V_O–2H complex near the a-Al<sub>2</sub>O<sub>3</sub>/monolayer WSe<sub>2</sub> interface, z = 1.7 Å into amorphous Al<sub>2</sub>O<sub>3</sub>, with z = 0 at interface 1; HSE06+D3(BJ) (remark: one site in one model; a metastable level; includes a wider rearrangement of the stack; this method missed its lab check); E<sub>t</sub> − E<sub>V</sub> (+2/+1, ML WSe<sub>2</sub>) 1.39 eV; E<sub>t</sub> − E<sub>V</sub> (+1/0, ML WSe<sub>2</sub>) 0.23 eV